DFT (r2SCAN) gives SmRhBi intermetallic (Pnma, No. 62) an unscreened Drude plasma energy of 3.45 eV, a minimum unscreened plasma energy over polarizations of 3.03 eV, an energy of the lowest-lying plasmon of 13.62 eV, an opaque-surface solar absorptance α_sol of 53 %, a T_lum (film thickness 10 nm) of 31 % and a spectral width of the indefinite-permittivity range of 0.00 eV. DFT (r2SCAN) predicts that Pd2Ag3Au4 intermetallic (C2/m, No. 12) has an unscreened Drude plasma energy of 6.56 eV, a minimum unscreened plasma energy over polarizations of 6.41 eV, a quasi-static Q_LSPR (−ε_1/ε_2) at 633 nm of 0.59, an opaque-surface solar absorptance α_sol of 31 %, a T_lum (film thickness 10 nm) of 35 % and a spectral width of the indefinite-permittivity range of 0.00 eV. DFT (r2SCAN) gives Ca2PdAl7 intermetallic (P-4m2, No. 115) an unscreened Drude plasma energy of 4.33 eV, a minimum unscreened plasma energy over polarizations of 2.32 eV, an energy of the lowest-lying plasmon of 13.59 eV, a quasi-static Q_LSPR (−ε_1/ε_2) at 633 nm of 0.01, an opaque-surface solar absorptance α_sol of 39 % and a T_lum (film thickness 10 nm) of 16 %. DFT (r2SCAN) predicts that CaTiIr2 intermetallic (P4/mmm, No. 123) has an unscreened Drude plasma energy of 5.41 eV, a minimum unscreened plasma energy over polarizations of 5.14 eV, an energy of the lowest-lying plasmon of 11.29 eV, an opaque-surface solar absorptance α_sol of 43 %, a T_lum (film thickness 10 nm) of 23 % and a spectral width of the indefinite-permittivity range of 0.00 eV. DFT (r2SCAN) gives La6CoIr2Pt intermetallic (R3, No. 146) an unscreened Drude plasma energy of 2.38 eV, a minimum unscreened plasma energy over polarizations of 2.32 eV, an energy of the lowest-lying plasmon of 10.74 eV, an opaque-surface solar absorptance α_sol of 46 %, a T_lum (film thickness 10 nm) of 28 % and a spectral width of the indefinite-permittivity range of 0.00 eV. DFT (r2SCAN) gives Cr2CoRh (I4/mmm) an unscreened Drude plasma energy of 4.22 eV, an energy of the lowest-lying plasmon of 11.32 eV, an opaque-surface solar absorptance α_sol of 37 %, a T_lum (film thickness 10 nm) of 15 % and an average interband ε₂ between 800 and 2500 nm of 51. DFT (r2SCAN) predicts that MgMn2C (magnesium manganese carbide) (P63/mmc, No. 194) has an unscreened Drude plasma energy of 2.83 eV, a minimum unscreened plasma energy over polarizations of 1.44 eV, an energy of the lowest-lying plasmon of 12.06 eV, a quasi-static Q_LSPR (−ε_1/ε_2) at 633 nm of 0.03, an opaque-surface solar absorptance α_sol of 46 % and a T_lum (film thickness 10 nm) of 31 %. DFT (r2SCAN) gives TiFeRuIr intermetallic (F-43m, No. 216) an unscreened Drude plasma energy of 3.38 eV, an energy of the lowest-lying plasmon of 20.55 eV, an opaque-surface solar absorptance α_sol of 42 %, a T_lum (film thickness 10 nm) of 14 % and an average interband ε₂ between 800 and 2500 nm of 32.